Computed values

adsorbate-free Al(111), O atom (in C11H10Co2O5; bonded to C; one of 5 alike) of the adsorbed product of the step CCTBA → CO* + C11H10Co2O5* (CCTBA dissociates at its Co-C bond), areal coverage of 0.91 per square nanometer
functional: r2SCAN+rVV10
remark: the product may have lower forms
length of the O–C bond: 1.15 Å
height relative to the topmost heavy atom of the surface before adsorption: 2.8 Å

pristine TiN(100), O atom (in C5O5W; bonded to C, and to Ti of the surface; one of 4 alike) of the adsorbed product of the step W(CO)6 → W(CO)5* + CO*, areal coverage of 0.86 per square nanometer
functional: r2SCAN+rVV10
remark: the program warned about the relaxation's electronic state; the product may have lower forms
length of the O–C bond: 1.19 Å
O–Ti bond length to the surface: 2.21 Å
height relative to the topmost heavy atom of the surface before adsorption: 2.1 Å

hydroxyl-covered β-Ga2O3(010) slab with 5.8 terminal and 5.8 bridging OH per nm² of surface, O atom (in C5H7O2; bonded to C, and to Ga of the surface; accepting an H bond from O) of reacted acetylacetone (enol) (split into C5H7O2 (on Ga) and H (on O)), areal coverage of 0.73 per square nanometer
functional: r2SCAN+rVV10
remark: other products may be lower
length of the O–C bond: 1.28 Å
O–Ga bond length to the surface: 2.04 Å
accepted H-bond length (H···acceptor, O donor): 2.13 Å
height relative to the topmost heavy atom of the surface before adsorption: -0.3 Å

fluorinated (001) surface of monoclinic HfO2 with a bridging F coverage of 7.6 nm⁻², O atom (bonded to C, and to Hf of the surface) of intact adsorbed CO2, areal coverage of 0.95 per square nanometer
functional: r2SCAN+rVV10
remark: one of several forms of this termination; the surface is metastable, as it has a lower form
length of the O–C bond: 1.17 Å
O–Hf bond length to the surface: 2.43 Å
height relative to the topmost heavy atom of the surface before adsorption: 1.0 Å

C-type (bixbyite) Y2O3(111) without adsorbates, O atom (in C5HF6O2; bonded to C, and to Y of the surface) of reacted hexafluoroacetylacetone (enol) (split into C5HF6O2 (on Y) and H (on O)), areal coverage of 0.52 per square nanometer
functional: r2SCAN+rVV10
remark: other products may be lower
length of the O–C bond: 1.25 Å
O–Y bond length to the surface: 2.46 Å
height relative to the topmost heavy atom of the surface before adsorption: 0.7 Å

adsorbate-free Mo(110), O atom (in C14H20HfO; bonded to C and Hf) of reacted Hf(MeCp)2Me(OMe) (rearranged), areal coverage of 0.65 per square nanometer
functional: r2SCAN+rVV10
remark: other products may be lower
length of the O–C bond: 1.39 Å
length of the O–Hf bond: 1.92 Å
height relative to the topmost heavy atom of the surface before adsorption: 3.9 Å

(0001)-oriented β-Si3N4 with surface concentrations of 6.0 × 10¹⁴ NH2/cm² and 6.0 × 10¹⁴ NH/cm², O atom (in a molecule with no bond to the surface; bonded to C and Si; one of 3 alike) of intact adsorbed Si(nPr)(OMe)3, areal coverage of 0.67 per square nanometer
functional: r2SCAN+rVV10
length of the O–C bond: 1.42 Å
length of the O–Si bond: 1.64 Å
height relative to the topmost heavy atom of the surface before adsorption: 4.8 Å

hydroxylated anatase TiO2(001) surface (4.7 terminal OH/nm²), O atom (in C11H19O2Ti; bonded to C and Ti) of the adsorbed product of the step O-Ti(C5Me5)(OMe)2* + H2O → O-Ti(C5Me5)(OH)(OMe)* + MeOH (earlier: Ti(C5Me5)(OMe)3 binds at O-H and loses OMe as MeOH), areal coverage of 0.78 per square nanometer
functional: r2SCAN+rVV10
remark: the real surface's full reconstruction is left out; the product may have lower forms
length of the O–C bond: 1.40 Å
length of the O–Ti bond: 1.78 Å
height relative to the topmost heavy atom of the surface before adsorption: 1.5 Å

hydroxylated wurtzite ZnO(0001) surface with 5.6 OH per nm² in bridge sites, O atom (in C2H5OZn; bonded to C and Zn) of the adsorbed product of the step O-ZnEt* + N2O → O-Zn(OEt)* + N2 (earlier: ZnEt2 binds at O-H and loses Et as C2H6), areal coverage of 0.92 per square nanometer
functional: r2SCAN+rVV10
remark: the slab has an unscreened polarization field; the product may have lower forms
length of the O–C bond: 1.40 Å
length of the O–Zn bond: 1.82 Å
height relative to the topmost heavy atom of the surface before adsorption: 2.6 Å

OH-terminated bixbyite In2O3(111) with a bridging OH density of 3.4 nm⁻², O atom (in C9H21O3Ti; bonded to C and Ti, and to In of the surface; one of 2 alike) of the adsorbed product of the step O-H* + Ti(OiPr)4 → O-Ti(OiPr)3* + iPrOH, areal coverage of 0.56 per square nanometer
functional: r2SCAN+rVV10
remark: the product may have lower forms
length of the O–C bond: 1.45 Å
length of the O–Ti bond: 1.88 Å
O–In bond length to the surface: 2.30 Å
height relative to the topmost heavy atom of the surface before adsorption: 0.8 Å

cubic diamond (carbon), substitutional oxygen dopant paired with a substitutional aluminum dopant (OC–AlC), C1-symmetric defect with net charge -2
functional: RPBE at r2SCAN's lattice
d(O–C) at the defect: 1.295 Å